Simulation summary

AlB3N4 (P-43m, #215), -1.5% strain applied along the [110] axis by GFN1-xTB (tight binding) -> volume 7 Å³ per atom